With r2SCAN molecular dynamics, we obtain for one impact of a neutral 50 eV Ar atom on Mo(110), with half a layer of O in threefold hollows (2×1) (incident at 55° from the normal, on a line that passes 1.28 Å from O 1.1 Å above the top and 1.56 Å from Mo at the top, slab at 0 K, depths below the host's highest atom, negative above it) (remark: one trajectory, not a mean) a PE gain (t = 0.8 fs) of -0.03 eV, a PE gain (t = 5 fs) of -0.01 eV, a PE gain (t = 9.2 fs) of 0.30 eV, a PE gain (t = 13.4 fs) of 2.08 eV, a PE gain (t = 17.7 fs) of 5.95 eV and a PE gain (t = 22.1 fs) of 7.03 eV.
With HSE06 on r2SCAN geometries, we obtain for an O atom (bonded to 2 In and 2 Zn; 3.06 Å from the defect) at an O vacancy holding one H (charge +1; as H on metal; the missing O was bonded to 3 In; nearest metals In at 2.0 Å, In at 2.3 Å, In at 3.4 Å, In at 3.6 Å and In at 3.8 Å) in amorphous In-Zn oxide (In:Zn = 2:1) (remark: such values missed their lab check; a learned potential made the glass) a ¹⁷O C_Q of 3.88 MHz.
With HSE06 on r2SCAN geometries, we obtain for an O atom (bonded to 2 In and 2 Ga; 3.51 Å from the defect) at interstitial H (charge +1; as a hydroxyl; nearest metals Ga at 2.4 Å, Ga at 2.5 Å, Ga at 2.6 Å, In at 2.8 Å and Zn at 2.8 Å) in amorphous In-Ga-Zn-O (In:Ga:Zn = 2:3:1) (remark: such values missed their lab check; a learned potential made the glass) a ¹⁷O C_Q of 2.22 MHz.
With r²SCAN, we obtain for Ag solute at the Σ9(114)[11̄0] STGB in fcc Rh (areal solute density 1/1.23 nm⁻²) (remark: only its sign was checked against measurements; the host has moments that may be an artifact; the fracture surfaces are metastable) a ΔW_sep per solute atom (Rice-Wang), as-cleaved solute site, negative for embrittlement of 0.04 eV and a Δ(2γ_int), solute left at its as-cleaved site of 0.01 J/m^2.
Calculations on the reaction Ti(N(CH3)2)3(Cp)* + H* → Ti(N(CH3)2)2(Cp)* + HN(CH3)2* on Si-terminated C54-TiSi2(111) precovered with 13.2 H per nm² (1.82 nm² cell) with optB88-vdW//rev-vdW-DF2 (remark: the same calculation in rev-vdW-DF2 missed its lab check on clean surfaces' barriers; the surface itself rearranges; the layer rearranges into a lower form than its reference; the layer has a lower arrangement that the search missed; the barrier may be too high, as the path starts above the reactants' lowest state; the layer rearranges into a higher form than its reference, and a lower one may exist; the search may have missed a lower arrangement of the layer; may include a further rebuilding of the surface; the barrier may be too low, as DFT didn't follow the whole path; a lower path may have been missed; DFT didn't follow the whole path) yield an activation energy relative to the separately adsorbed reactants of 3.17 eV.
Calculations on an ordered monolayer of the sulfonic acid C18H38O3S (R-SO3H → RSO3* + H*, R = octadecyl, H* on a surface anion) on bare tetragonal SrTiO3(001), TiO2-ended with BEEF-vdW on rev-vdW-DF2 geometries (remark: not checked against measurements; a small difference, which magnifies errors) yield a reaction energy per additional molecule as coverage goes from 2.20 to 3.30 nm⁻² (negative if favourable) of -3.7 eV and a reaction energy per additional molecule as coverage goes from 3.30 to 4.95 nm⁻² (negative if favourable) of -1.0 eV.
Calculations on CC(O)CO on the (100) surface of iridium with rev-vdW-DF2 yield a shortest adsorbate-to-substrate C–Ir bond distance of 2.06 Å, a max. C-C bond length (adsorbate) of 1.61 Å and a maximum C–O bond distance in the adsorbate of 1.20 Å.
Calculations on the oxidative addition of SiH₂Cl₂ at the Rh centre of Rh(Me-amd)(CO)₂ in the gas phase to yield Rh(Me-amd)(SiH₂Cl)Cl(CO)₂ (Me-amd: N,N'-dimethylacetamidinate) with PBE0-D3(BJ)//ωB97X-D3(BJ) (remark: the same calculation in ωB97M-V missed its lab check on activation energies; a lower saddle may exist) yield an enthalpic barrier at 298 K from infinitely separated reactants along the singlet reaction path of 71.2 kJ mol⁻¹.
Calculations on the recoil ejection of NH2 from the surface of AlN(0001) surface with NH₂ on 75 % of the outermost Al atoms and NH₃ on the remaining 25 % (recoil: 5.31 eV to whole NH₂, direction: outward normal, surface attachment: 1 N-Al bond, depth of group's N below highest atom: 0.57 Å, cell: 1.00 nm², temperature: 0 K, one trajectory) with r2SCAN molecular dynamics yield a PE gain (t = 6.83 fs) of 0.99 eV, a PE gain (t = 14.23 fs) of 2.03 eV, a PE gain (t = 22.91 fs) of 2.85 eV, a PE gain (t = 33.41 fs) of 3.52 eV, a PE gain (t = 45.41 fs) of 3.87 eV and a PE gain (t = 60.41 fs) of 4.14 eV.
With r2SCAN+rVV10, we obtain for the band of the bend of CH bonded to two C and Ru (the 4th highest in wavenumber of 4 such; 6 modes per cell) at the reacting site after the step O-H* + Ru(EtCp)(dmpd) → O-Ru(EtCp)* + Hdmpd (dmpd = 2,4-dimethylpentadienyl) on hydroxylated (1̄11) surface of monoclinic HfO₂ with 2.3 terminal OH/nm² and 2.3 bridging OH/nm² (1.3 nm² supercell) (remark: such values missed their lab check in r2SCAN+rVV10; the product may have lower forms) a ν̃_harm of the band's lowest-wavenumber component of 818 cm-1, a harmonic wavenumber of the highest mode in the band of 915 cm-1 and a harmonic frequency (E ⊥ surface) of 867 cm-1.
Calculations on Ca migration by the vacancy mechanism in IrSi (Pnma) (on Si's site, paired with a vacancy of Si, axes b < a < c, rich limits set by the pure elements or spontaneous vacancies, ignoring other compounds) with r²SCAN (remark: this method missed its lab check; the whole cell distorts, so it may depend on the cell's size; may not be converged with the cell's size; an upper bound; diffusion in real samples may be far faster) yield a diffusion activation energy at the equilibrium vacancy concentration under Ir-rich conditions of 2.44 eV and a diffusion activation energy at the equilibrium vacancy concentration under Si-rich conditions of 3.90 eV.
Calculations on water attack on the Si-O linkage in the Si(OSiH₃)₃-OH cluster (a model of SiO₂), assisted by NH₄⁺, in aqueous solution (associative pathway, 3 additional explicit waters, etchant concentration 1 mol/L) with PBE0-D3(BJ)/SMD//B3LYP-D4 (remark: this method missed its lab check; the change with temperature is unreliable) yield a log10 of the per-bond transition state theory rate in s⁻¹ at 80 °C in 1 M etchant of -1.8.
Calculations on N on O's site (1.9 Å into the amorphous SiO2 from the electrode's outer plane; nearest its centre are N at 0.0 Å, Si at 1.6 Å and Si at 1.7 Å) in a stack of amorphous SiO₂ layer between (001)-oriented TiN electrodes with an additional 1.7 oxygen atoms per square nanometre with PBEsol on r2SCAN geometries (remark: atoms' shifts narrowly missed their lab check; one small model of the interface) yield a change in O 1s binding energy on introducing the defect (initial-state model, single atom, lower in value of 2 kinds of site 2.8 Å from the defect centre) of -0.36 eV, a defect-induced O 1s BE shift without final-state effects (one atom 2.8 Å from the defect center, higher signed value of the 2 site types there) of -0.27 eV, a defect-induced initial-state N 1s core-level shift for one atom 2.8 Å from the defect center of -0.09 eV, an average initial-state O 1s BE shift due to the defect for 2 atoms 3.0 Å from its center of -0.18 eV, an average initial-state N 1s BE shift due to the defect for 2 atoms 3.0 Å from its center of -0.07 eV and a defect-induced initial-state Si 2p core-level shift for one atom 3.0 Å from the defect center of -0.11 eV.
Calculations on a complex of sodium replacing copper and hydrogen at an interstitial site (Na_Cu–Hᵢ) in Cu₂O (Pn3̄m) (charge +1, C1 symmetry, atom: the defect's H, with 1 O and 1 Na as neighbours) with r²SCAN (remark: the structure may be metastable in r2SCAN) yield a largest eigenvalue of the on-site force-constant matrix (all other atoms held fixed) of 39.6 eV/Å², a second-largest eigenvalue of the single-atom Hessian (all other atoms frozen) of 2.59 eV/Å², a minimum principal value of the onsite force-constant tensor Φii (all other atoms clamped) of 1.74 eV/Å² and a decrease in harmonic zero-point energy on replacing hydrogen with deuterium of 84 meV.
Calculations on rhodium at an interstitial site (Rhᵢ) in TaN (P6̄m2) with RPBE on r2SCAN geometries (remark: not checked against measurements) yield an E_sol(Rh) vs. bulk Rh of 10.44 eV.
Calculations on Be migration by the vacancy mechanism in MoSi2 (I4/mmm) (on Si's site, paired with a vacancy of Si) with optB86b-vdW on r2SCAN geometries (remark: the same calculation in r2SCAN missed its lab check; may not be converged with the cell's size) yield a Q at fixed vacancy concentration of 0.96 eV.
Calculations on interstitial B in 3R-MoS2 (R3m) with r2SCAN+rVV10 (remark: the spin is unsure; a lower state may be missing) yield an unpaired-spin count for q = -2 of 1.
With HSE06, we obtain for a complex of phosphorus replacing silicon and phosphorus replacing silicon (PSi–PSi) in zircon (ZrSiO₄) (charge state +1, total spin 1/2, point group approx. Cs) (remark: this charge is never the stable one) a spin population summed over all O atoms of 0.22 electrons, a spin population summed over all P atoms of 0.01 electrons, a spin population summed over all Si atoms of 0.02 electrons and a spin population summed over all Zr atoms of 0.75 electrons.
With HSE06 on r2SCAN geometries, we obtain for an O atom (bonded to 3 In and 1 Ga; 3.24 Å from the defect) at interstitial H (charge -1; as a hydroxyl; nearest metals In at 2.5 Å, In at 2.5 Å, Ga at 2.5 Å, Ga at 2.6 Å and In at 2.6 Å) in indium gallium oxide (amorphous, 1 In per 2 Ga) (remark: such values missed their lab check; a learned potential made the glass; metals trap two of the electrons, and in HSE06 such forms are almost never as stable as charge +1; the sign means little, as η is near 1) a ¹⁷O C_Q of -3.73 MHz.
With HSE06, we obtain for vanadium replacing tin in tetragonal rutile SnO₂ (charge 0, spin 1/2, about D2h symmetry, nucleus: Sn with 6 O at 2.05 to 2.10 Å, 3.69 Å from the atom with the most spin, mean of 4 alike) (remark: the isotropic part lacks core polarization) an isotropic component of the tin-119 hyperfine tensor of -16.9 MHz and an axial component b of the tin-119 hyperfine tensor (A∥ = A_iso + 2b) of -0.53 MHz.
Calculations on a complex of indium replacing gallium and magnesium replacing gallium (InGa–MgGa) in beta-Ga₂O₃ (C2/m) (charge +1, spin 1, on the Ga site with 6 O at a mean 2.00 Å and the Ga site with 6 O at a mean 2.00 Å, about C1 symmetry, nucleus: Ga with 6 O at 1.92 to 2.12 Å, 2.12 Å from the atom with the most spin) with r2SCAN on HSE06 geometries (remark: the isotropic part lacks core polarization; in a test radical the isotropic part was over 25% off the all-electron value) yield a ⁶⁹Ga isotropic hyperfine coupling of -20.0 MHz and a ⁶⁹Ga anisotropic hyperfine parameter b (A∥ = a + 2b) of 0.26 MHz.
With RPBE//r2SCAN+rVV10, we obtain for the reaction Ba(Me2amd)2* → Ba vacancy + Ba(Me2amd)2(g) (Me2amd = N,N'-dimethylacetamidinate) at a top Ba atom (originally bonded to 7 F) on (111) surface of BaF₂ (surface unit cell of 1.48 nm²) (remark: not checked against measurements) an energy required for desorption of the etch product of 1.88 eV.
With TASK on r2SCAN geometries, we obtain for rhombohedral InGaZnO₄ (R3m) with Se substituting for 11.1% of the Ga (1.4×10²¹ dopants per cm³) (crystalline, Ga and Zn in distinct layers, ordered neutral dopants, lattice constants fixed at pristine r2SCAN values, dopant site symmetry m, SOC neglected) (remark: not checked against measurements; another form is close in energy, and other methods may prefer it) a spin-down (minority) shift on doping of the lowest branch of the split conduction band edge of -2.719 eV, a spectral weight (SW) of the lowest-energy minority-spin level arising from CBM splitting of 10 %, a change in energy with doping of the next-to-lowest level split from the bottom of the conduction band, for minority spin of 0.350 eV and a share of the conduction-band-edge spectral weight in its second-lowest split component (minority spin) of 83 %.
With PBEsol on HSE06 geometries, we obtain for a complex of carbon replacing silicon and lithium at an interstitial site (C_Si–Liᵢ) in low quartz (SiO₂) (0 charge state, S = 1/2, symmetry close to C1) a spin population summed over all C atoms of 0.63 electrons, a spin population summed over all Li atoms of 0.01 electrons, a spin population summed over all O atoms of 0.33 electrons and a spin population summed over all Si atoms of 0.03 electrons.
With rev-vdW-DF2, we obtain for an antiparallel bilayer of MgCl2 on ZrS2 in AbC AcB stacking (sites lettered from the bottom, anions in capitals, strained to a common lattice) (remark: not checked against measurements) an E_VBM − E_vac (top side) of -6.490 eV and a CBM energy referenced to the top-surface vacuum level of -5.407 eV.
Calculations on an O atom (bonded to 1 In and 3 Zn; 3.98 Å from the defect) at interstitial H (charge +1; as a hydroxyl; nearest metals In at 2.6 Å, In at 2.6 Å, Ga at 2.6 Å, Ga at 2.7 Å and In at 3.0 Å) in amorphous In-Ga-Zn-O (In:Ga:Zn = 3:2:1) with HSE06 on r2SCAN geometries (remark: such values missed their lab check; a learned potential made the glass) yield a ¹⁷O C_Q of -1.98 MHz.
Calculations on a substitutional sulfur impurity (SSi) in diamond cubic Si (electrically neutral, 1x10^20 defects/cc) with HSE06 (partly with r2SCAN force constants) + T-matrix and Boltzmann transport (remark: the same calculation in r2SCAN missed its lab check; rough, as its electronic state depends on the k-points; the force constants are rough) yield a lattice thermal conductivity (LTC) at T = 200 K of 82.6 W/(m K), a lattice thermal conductivity (LTC) at T = 400 K of 49.8 W/(m K) and a lattice thermal conductivity (LTC) at T = 600 K of 36.8 W/(m K).
With r2SCAN with semicore states, we obtain for an O atom (bonded to 1 In and 2 Zn at 1.92 to 2.05 Å) in indium zinc oxide (amorphous, 1 In per 3 Zn) (no defects, quench #7) (remark: such values missed their lab check; a learned potential made the glass) a ¹⁷O C_Q of 3.57 MHz.
Calculations on the reaction RuCp2* → Ru(cyclo[CCHCHCHCH])(Cp)* + H* on Al/Ru-terminated RuAl(110) with harmonic transition-state theory on RPBE//rev-vdW-DF2 yield a log10 of the reaction probability per incident gas molecule at 300 °C of -8.8.
With PBEsol on rescaled r2SCAN geometries, we obtain for one chlorine atom captured by a single vacancy in V (Im3̄m) (Cl coordinated by 10 V, vacancy formation energy included, Cl referenced to gas-phase Cl₂) (remark: not checked against measurements; run without spin, though r2SCAN would give the crystal moments) an energy of solution ΔE_sol (ZPE not included) of 0.75 eV and a ΔE_sol (with r2SCAN ZPE correction) of 0.77 eV.
Calculations on a near-interface indium vacancy at the Al₂O₃/In₀.₅Ga₀.₅As(001) interface with cation termination (9.3 Å into the In0.5Ga0.5As from interface 2, the lower cation-terminated (001) face of In0.5Ga0.5As against Al2O3, at a site bonded to 4 As) with HSE06 (remark: one site in one model; the defect moves or rebonds away from this site) yield a net spin magnetic moment in charge state +1 of 0.00 μB and a shortest As-As distance across the vacancy in charge state +1 of 2.47 Å.
Calculations on a complex of germanium replacing lanthanum and nitrogen replacing oxygen (GeLa–NO) in hexagonal La₂O₃ (P3̄m1) (lowest-energy structure taken separately for each charge) with DD-r2SCAN (remark: not checked against measurements) yield a (2+/0) CTL above the VBM of 2.42 eV, a pressure coefficient of the (+2/0) transition level relative to the valence band maximum of -3 meV/GPa and a linear pressure coefficient of E_CBM − ε(+2/0) of 6 meV/GPa.